Computed values

r²SCAN + spin-orbit coupling gives Cu2HgGeSe3S in Cm (remark: The undoped crystal's own electrons and holes change the coefficient by 10 μV/K or more up to 10¹⁹ per cm³ at 300 K, up to 10²⁰ at 600 K and up to 10²⁰ at 900 K, and the second set's often at heavier doping and lower temperature too. Those values, of which some even have their sign reversed, hang on the gap, and on giving electrons and holes the same relaxation time. r2SCAN usually makes a gap too narrow. HSE06 gives these bands a gap of 0.58 eV) a undoped conductivity over relaxation time (third, 300 K) of 0.34 ×10¹⁸ per Ω m s, a undoped conductivity over relaxation time (third, 600 K) of 1.3 ×10¹⁸ per Ω m s and a undoped conductivity over relaxation time (third, 900 K) of 3.0 ×10¹⁸ per Ω m s.

r²SCAN + spin-orbit coupling gives holes in MgHfO3 in R-3 a Seebeck coefficient at 600 K (doping 1e+18 per cm³) of 879 μV/K, a Seebeck coefficient at 600 K (doping 1e+19 per cm³) of 680 μV/K, a Seebeck coefficient at 600 K (doping 1e+20 per cm³) of 482 μV/K and a Seebeck coefficient at 600 K (doping 1e+21 per cm³) of 283 μV/K.

r²SCAN+rVV10 gives CoPt3O8 in R-3m (at 300 K) a lattice thermal conductivity of 94 W/(m K), an isotopically pure lattice thermal conductivity of 96 W/(m K), a lattice thermal conductivity in 100 nm grains of 32 W/(m K), a lattice thermal diffusivity of 37 mm²/s, an isochoric heat capacity of 2.53 MJ/(m³ K) and a heat capacity weighted anharmonic linewidth percent of frequency of 0.26.

r²SCAN+rVV10 gives NH$_{4}$Al(CO$_{3}$)(OH)$_{2}$ (AACH) in Pnma a rms displacement along one axis at 0 K (N) of 0.071 Å, a rms displacement along one axis at 0 K (H) of 0.136 Å, a rms displacement along one axis at 0 K (Al) of 0.048 Å, a rms displacement along one axis at 0 K (C) of 0.054 Å and a rms displacement along one axis at 0 K (O) of 0.061 Å.